Computed values

brookite TiO<sub>2</sub>:Ce (1 Ce_Ti in 16 f.u.) (unstressed P1 phase) was studied in r2SCAN+rVV10 (remark: not checked against measurements; the brookite cell's phonons weren't tested), where its shortest crystallographic axis length equals 5.178 angstrom, its median of the lattice constants a, b and c equals 5.478 angstrom, its max(a, b, c) equals 9.258 angstrom, its volume per f.u. equals 32.83 Å^3 and its maximum displacement from an ideal lattice site equals 0.42 angstrom.